r2SCAN meta-GGA predicts that CoMnNaRbSe3 (space group No. 15) has a formation energy of -0.94 eV per atom.
r2SCAN+rVV10 predicts that As3ScW (space group No. 12) has a formation energy of -0.48 eV per atom.
r2SCAN meta-GGA predicts that Sb2SnV3 (space group No. 11) has a formation energy of -0.12 eV per atom.
r2SCAN meta-GGA gives As4Ni4Pr3 (space group No. 71) a formation energy of -1.02 eV per atom.
r2SCAN meta-GGA gives CCrTa (space group No. 129) a formation energy of -0.42 eV per atom.
r2SCAN+rVV10 predicts that AsO6Sc3 (space group No. 148) has a formation energy of -3.22 eV per atom.
DFT (PBEsol) predicts that Sc2WOs4IrB2 (space group P4/mbm) has a formation energy of -0.49 eV per atom.
r2SCAN meta-GGA predicts that Si3Ti2Y2 (space group No. 11) has a formation energy of -0.58 eV per atom.
r2SCAN meta-GGA gives Ba3FeN5W (space group No. 2) a formation energy of -0.93 eV per atom.
r2SCAN+U+rVV10 predicts that I6InNiTl (space group No. 2) has a formation energy of -0.51 eV per atom.
r2SCAN meta-GGA gives Fe2Lu2ScSi3 (space group No. 63) a formation energy of -0.66 eV per atom.
r2SCAN meta-GGA predicts that Ag3KP (space group No. 194) has a formation energy of 0.00 eV per atom.
As measured, CuO (monoclinic, C2/c) has a formation enthalpy of -157.3 kJ/mol. HSEsol predicts that CuO (space group No. 66) has a formation energy of -0.65 eV per atom.
r2SCAN meta-GGA gives Cr3Pd (space group No. 65) a formation energy of 0.03 eV per atom.
r2SCAN+U gives Cu2Li2O3 (space group No. 5) a formation energy of -1.34 eV per atom.
r2SCAN meta-GGA gives Sc2In3Ti6S16 (space group R3m) a formation energy of -1.47 eV per atom.
r2SCAN+U gives BiO10V5 (space group No. 1) a formation energy of -2.34 eV per atom.
HSE06 hybrid DFT predicts that GeMgP2 (space group No. 33) has a formation energy of -0.38 eV per atom.
r2SCAN meta-GGA gives AuCa4Sb3 (space group No. 11) a formation energy of -1.12 eV per atom.
r2SCAN meta-GGA gives NiSi9 (space group No. 164) a formation energy of -0.10 eV per atom.
HSE06 hybrid DFT predicts that Cd2InNa5O10Zr2 (space group No. 12) has a formation energy of -2.11 eV per atom.
r2SCAN meta-GGA predicts that Ba4FMn2O11Ta2 (space group No. 131) has a formation energy of -3.08 eV per atom.
r2SCAN meta-GGA gives O6RuY2 (space group No. 5) a formation energy of -2.57 eV per atom.
r2SCAN+U gives CoGa2O5 (space group No. 2) a formation energy of -1.65 eV per atom.
r2SCAN+rVV10 gives GaNiS4Sb (space group No. 26) a formation energy of -0.41 eV per atom.
r2SCAN meta-GGA predicts that Au3BiCaF2 (space group No. 99) has a formation energy of -1.42 eV per atom.
r2SCAN meta-GGA gives AlC2Mn2Ta (space group No. 194) a formation energy of -0.29 eV per atom.
r2SCAN meta-GGA predicts that Sr6Ni3O11 (space group Immm) has a formation energy of -2.28 eV per atom.
r2SCAN+rVV10 predicts that MoO5Si (space group No. 107) has a formation energy of -2.20 eV per atom.
r2SCAN meta-GGA predicts that AgLi12O29Si6Ti5 (space group No. 35) has a formation energy of -2.80 eV per atom.
r2SCAN+rVV10 gives Hf2CO2 (space group C2/m) a formation energy of -2.54 eV per atom.
r2SCAN meta-GGA predicts that CuHfVO5 (space group P21/c) has a formation energy of -2.56 eV per atom.